First-principles data

Rb3AgF6 [P21/c] by HSE06 -> theoretical energy band gap 3.08 eV